Task: estimate the r2SCAN meta-GGA result for LaCoIr₂Al₄ (R-3m, rhombohedral).
Answer: enthalpy of formation -0.79 eV atom⁻¹

Task: estimate the r2SCAN+U result for MgV₂O₄ (Pbcm, orthorhombic).
Answer: enthalpy of formation -2.64 eV atom⁻¹

Task: estimate the r2SCAN+rVV10 result for C₁₄H₁₄CuN₄O₆ (P-1, triclinic).
Answer: enthalpy of formation -0.28 eV atom⁻¹

Q: What does r2SCAN+rVV10 give for FrTiSe₂ (C2/c, monoclinic)?
A: The enthalpy of formation is -1.44 eV atom⁻¹.

Task: estimate the r2SCAN meta-GGA result for Sc₄NCl₆ (Pbam, orthorhombic).
Answer: enthalpy of formation -2.25 eV atom⁻¹

Q: What does r2SCAN+U give for K₄CuSi₂O₇ (P-1, triclinic)?
A: The enthalpy of formation is -2.35 eV atom⁻¹.

Q: What does r2SCAN meta-GGA give for PaPu₂Zn₆ (R-3m, rhombohedral)?
A: The enthalpy of formation is -0.29 eV atom⁻¹.

Q: What does r2SCAN+rVV10 give for Sr₅CaBr₁₂ (C2/m, monoclinic)?
A: The enthalpy of formation is -2.35 eV atom⁻¹.

Task: estimate the r2SCAN meta-GGA result for AlCr₂Se₄ (Fd-3m, cubic).
Answer: enthalpy of formation -0.86 eV atom⁻¹

Task: estimate the r2SCAN+U result for K₂Cu₃CoF₁₂ (P-1, triclinic).
Answer: enthalpy of formation -2.21 eV atom⁻¹

Task: estimate the r2SCAN+rVV10 result for Ba₅SiAt₄ (I4/m, tetragonal).
Answer: enthalpy of formation -1.27 eV atom⁻¹

Q: What does r2SCAN meta-GGA give for Mn10CuGe5 (I422)?
A: The enthalpy of formation is -0.16 eV atom⁻¹.

Q: What does r2SCAN meta-GGA give for La₂ScHfP₄ (P2/m, monoclinic)?
A: The enthalpy of formation is -1.66 eV atom⁻¹.

Q: What does r2SCAN+rVV10 give for C₁₀H₁₈I₂O₄Sn (C2/c, monoclinic)?
A: The enthalpy of formation is -0.37 eV atom⁻¹.

Q: What does r2SCAN+rVV10 give for Cs₃Re₂NCl₁₀ (I4/mmm, tetragonal)?
A: The enthalpy of formation is -1.52 eV atom⁻¹.

Q: What does r2SCAN+rVV10 give for Y4Bi3Te (I4/mmm)?
A: The enthalpy of formation is -1.27 eV atom⁻¹.